r²SCAN run on zinc gallium aluminum oxide ZnGaAlO₄ in Imma finished: shear modulus = 98.0 GPa, tensile modulus = 253 GPa, Poisson's ratio = 0.29, volumetric mass density = 5.44 g/cc, bulk modulus = 204 GPa, universal anisotropy = 0.73